compound & system & theory & remark & C_Q(¹¹⁵In) [MHz] \\
\hline
amorphous InGaZnO4 (cooled at 270 K/ps) & In atom (bonded to 5 O; 3.93 Å from the defect) at an O vacancy (charge +2; the missing O was bonded to 1 In, 1 Ga and 2 Zn; nearest metals Ga at 2.2 Å, In at 2.4 Å, Zn at 2.7 Å, Zn at 2.9 Å and Ga at 3.3 Å) & LAK on r²SCAN geometries & such values missed their lab check, which had only other elements; a learned potential made the glass & 214 \\